r²SCAN gives Ca2Au15Sn2 in R-3m a volume of 20.2 Å³ per atom.